Computed values

formula  symmetry  case  theory  remark  result
wurtzite GaN (101̄0) slab model (space group P63mc, 6 cation layers, no substrate)  -  bare surfaces  r2SCAN+rVV10  this method missed its lab check  (d_1,2 − d_bulk)/d_bulk for cation planes numbered from the surface (mean over both sides of the slab) -2.7 %; (d_2,3 − d_bulk)/d_bulk for cation planes numbered from the surface (mean over both sides of the slab) -0.5 %; (d_3,4 − d_bulk)/d_bulk for cation planes numbered from the surface (mean over both sides of the slab) -0.3 %
a-InGaZnO₄ (cooling rate 270 K/ps)  -  Ga atom (with a share of the trapped electrons; neighbours O at 1.88, 1.88 and 1.93 Å; nearest metal In at 2.64 Å; 2.56 Å from the defect) at interstitial H (charge -1; as a hydroxyl; nearest metals Zn at 2.4 Å, Zn at 2.4 Å, In at 2.5 Å, Ga at 2.6 Å and In at 2.6 Å)  HSE06 ΔSCF on r2SCAN geometries  not checked against measurements; a learned potential made the glass; metals trap two of the electrons, and in HSE06 such forms are almost never as stable as charge +1; without the cell's charged background, about 0.2 eV higher per unit of positive charge  ΔBE(Ga 2p) relative to the Ga mean in the defect-free film -0.42 eV
bare CoSi2(111), ending in a Si-Co-Si trilayer  -  C atom (bonded to 2 F, and to Si and Co of the surface) of intact adsorbed CF2, coverage 0.91 per nm²  r2SCAN ΔSCF on r2SCAN+rVV10 geometries  not checked against measurements; at best metastable, as a reacted form is lower  work-function-corrected C 1s binding energy shift vs. C with 2 bonded F neighbours in CF₂ vapour (Φ of the adsorbate-free surface added) -6.35 eV; initial-state C 1s binding energy shift (vs. C bound to 2 F in gaseous CF₂, work function of the adsorbate-free surface added) -0.33 eV; final-state (FS) term of the C 1s CLS (ref. C bound to 2 F in CF₂ gas, adsorbate-free surface WF added) -6.02 eV
gas-phase dissociative ionization e⁻ + SnMe3(acac) → SnMe2(acac)⁺ + CH3 + 2 e⁻  -  acac: acetylacetonato  ωB97M-V//ωB97X-D3(BJ)  not checked against measurements  reaction threshold energy from thermochemistry at 0 K 7.75 eV
V_N defect in the interface region of SiO₂ on GaN(11̄00)  -  3.4 Å from interface 2 on the GaN side, site with 4 Ga neighbors  HISS  one site in one model; a metastable level in HSE06; the same calculation in HSE06 missed its lab check  thermodynamic charge-state transition energy (+3/+2) from the valence band top of GaN 0.97 eV; thermodynamic charge-state transition energy (+2/+1) from the valence band top of GaN 0.87 eV
nickel monosilicide  Pnma  self-supporting film (orientation (010), thickness 1.84 nm), 11 monolayers  r2SCAN  -  Fermi-level DOS per atom 0.348 states/(eV atom)
a-Al₂O₃ between two TiN(001) contacts  -  model's 12 N atoms bonded to five Ti in the electrode in a stack  PBEsol on r2SCAN geometries  atoms' shifts narrowly missed their lab check; one small model of the interface; the stack has a lower, rebuilt form  mean N 1s binding energy minus its electrode-interior mean in the initial-state picture -0.25 eV; lowest N 1s binding energy shift without final-state screening, with zero at the mean line in the electrode interior -0.41 eV; max. initial-state N 1s BE shift vs. the mean BE inside the electrode -0.11 eV
hydroxylated α-Al₂O₃(0001) surface with 15.3 bridging OH groups per nm²  -  gain peak (mostly the O-H stretch of weakly hydrogen-bonded OH bonded to two Al) in the infrared difference spectrum (after less before, reacting groups only, field normal to the surface, 20 cm-1 line width) of the step O-H* + MoCl5 → O-MoCl4* + HCl, in-plane cell area of 1.4 nm²  r2SCAN+rVV10  such values missed their lab check in r2SCAN+rVV10; the product may have lower forms  harmonic vibrational wavenumber ν̃ 3732 cm-1
bare Ru(0001)  -  reaction Hf(NEtMe)4 → C12H31HfN4* + H* (by C-H scission; Hf(NEtMe)4 = tetrakis(ethylmethylamido)hafnium) at a full inhibitor layer of acetylacetone (enol) (bound by Hacac → C5H7O2* + ½ H2; 2.5 per nm²), less one molecule per cell,, 1.57 nm² cell  r2SCAN+rVV10  not checked against measurements  transition-state level, with the zero of energy at the separated reactants -0.56 eV; transition-state energy relative to the adsorbed state 0.83 eV; transition-state energy difference between the inhibited and uninhibited surfaces (inhibited − uninhibited, each at its best site) 2.90 eV
aqueous [In(NH3)6]³⁺  -  octahedral, singlet  ωB97M-V/SMD//B3LYP-D4 with no outer waters  -  In–NH3 Wiberg bond index 0.35
MoP  P-6m2  free-standing 1.12 nm thick (10-10) film, 8 atomic layers, unlike faces with the top one P-terminated, with 9.7 H atoms/nm² adsorbed in an ordered layer on the top face  r2SCAN  this method missed its lab check on elements' work functions  WF (avg. of top and bottom faces) 4.15 eV
m-hafnium(IV) oxide  -  Nb-vacancy pair (NbHf–VO), at the O site with 3 Hf neighbors (average distance 2.08 Å), spin moment 0 μB in the +3 charge state and 1 μB in the +2 charge state  HSE06  the pair isn't bound at some charges; the host also self-traps holes; such energies were too low in their lab check  photon energy of vertical emission on hole capture at charge +2, if radiative 1.97 eV; Franck-Condon photoionization energy for hole release from charge +3 4.18 eV
gas-phase dissociative ionization e⁻ + Mo(allyl)(CO)2 → Mo(allyl)(CO) + CO⁺ + 2 e⁻  -  -  B2GP-PLYP-D3(BJ)//ωB97X-D3(BJ)  not checked against measurements; a ground state's spin is unsure; spin-contaminated  reaction threshold energy from thermochemistry at 0 K 15.95 eV
the gas-phase dissociative electron attachment e⁻ + MoH2Cl4 → MoH2Cl3 + Cl⁻  -  -  B2GP-PLYP-D3(BJ)//ωB97X-D3(BJ)  not checked against measurements; the neutral has a lower form  reaction threshold energy from thermochemistry at 0 K -1.44 eV
surface reaction NH₂_ads → NH_ads + H_ads on single-crystal Rh(111)  -  -  RPBE//rev-vdW-DF2  not checked against measurements  reaction energy with each species adsorbed separately -0.19 eV
reaction Sc(Me-amd)2* → Sc(CH3NC(CH3)NCH2)(Me-amd)* + H* on Al/Sc-terminated Al3Sc(111)  -  Me-amd: N,N'-dimethylacetamidinate  rev-vdW-DF2  -  breaking C-H bond distance at the TS 1.79 Å; modulus of the imaginary harmonic frequency of the transition structure on a rigid slab 731 cm-1; Bader charge on the adsorbate in the transition state (net) -0.20 e; ZPE difference between transition state and initial state -0.21 eV
fluorinated bixbyite In₂O₃(111) with 3.4 F/nm²  -  top In atom (originally bonded to 3 O and 3 F) carrying 1 Me2amd (the surface has 1 F fewer; Me2amd = N,N'-dimethylacetamidinate), surface area of 1.78 nm² per cell  r2SCAN+rVV10  a state may be metastable  atomic charge of In from Bader analysis 1.92 e; total Bader charge on the ligands -0.44 e; outward displacement of the In atom 0.13 Å; minimum bond length of the In atom to the surface 2.09 Å; number of bonds anchoring the indium atom to the surface that remain 5
layered hexagonal (held flat) ZnO with Ca on 50% of the cation sites  -  stress-free, one quasi-random Zn24Ca24O48 cell  r2SCAN  not checked against measurements  a-axis length 3.682 Å; lattice constant c 4.680 Å
hydroxylated α-cristobalite SiO₂(101) with 4.9 single silanols per nm²  -  reaction O-AlMe2* + H2O → O-AlMe(OH)* + CH4 (co-reactant's ligand exchange; following O-H* + AlMe3 → O-AlMe2* + CH4; the grafted Al is bonded to one O and one OH of the surface), A = 1.63 nm² per surface cell  RPBE//r2SCAN+rVV10  not checked against measurements; includes a rearrangement after desorption  energy of desorption of the gaseous product -0.47 eV
gaseous Ru(PhEt)(C4H6)⁻  -  doublet, anion of: (butadiene)(ethylbenzene)ruthenium  ωB97X-D3(BJ)  the ion is at best metastable  zero-point vibrational energy (ZPVE) 6.631 eV
clean W(110)  -  MoCl5 adsorbed on a full inhibitor layer of 3-hexyne (bound by hexyne → C6H9* + ½ H2; 3.4 per nm²), A = 1.48 nm² per cell  optB88-vdW//r2SCAN+rVV10  not checked against measurements; the adsorbed precursor is ionized, so this holds only at about one per cell  energy change on adsorption of the intact molecule (negative if bound) -1.47 eV
second transition state in the aqueous cleavage of the Ge-O bond of Ge(OH)3-OSiH3 (a cluster model of SiGe's oxide) by two HF  -  3 further explicit waters, etchant at 1 mol/L, its parts already together, associative path; at this point: 2 H transfers  ωB97M-V/SMD//B3LYP-D4  -  Wiberg bond index of the Ge–O bond to the leaving group 0.66; net atomic charge of the germanium centre from intrinsic atomic orbitals 1.77 e; leaving O atom charge (IAO) -0.97 e
gas-phase reaction AlCpI2 → AlCp + I2  -  -  CCSD(T)//PBE0-D3(BJ)  the same calculation in ωB97M-V missed its lab check on main-group barriers; the saddle lies below the separated products; a bond opens before this saddle, over an unknown barrier  ΔH‡_298 (single step) 280.9 kJ/mol
hydroxylated monoclinic ZrO2(-111), with 4.5 bridging OH per nm²  -  reaction O-[C3H9Si]* + MoO2Cl2 → O-MoO2Cl* + [C3H9Si]Cl at a full inhibitor layer of (dimethylamino)trimethylsilane (bound by SiMe3(NMe2) + H* → SiC3H9* + C2H7N; 3.0 per nm²), 1.33 nm² cell, gas at 10 Pa  transition-state theory on rev-vdW-DF2//r2SCAN+rVV10  not checked against measurements; from a constrained structure, not a true saddle; the top may be a constrained point on the way into the layer; with estimated vibrations  Arrhenius activation energy for reaction from the adsorbed state (400 °C) 1.09 eV; log10 of the forward rate constant from the adsorbed state (s⁻¹) at 400 °C 2.9; log k_b (base 10, backward reaction, s⁻¹) at 400 °C -0.1; log10 of the probability of reaction per gas-surface collision at 400 °C -12.8